Computed values

With r2SCAN+rVV10, we obtain for a single Rh adatom on free-standing graphene containing a reconstructed V2(555-777) divacancy (at the site where it adsorbs) (remark: the spin state depends on the k-mesh) a local magnetic moment on the Rh atom from Hirshfeld partitioning of 0.46 μ_B and a total magnetisation of 1 μ_B.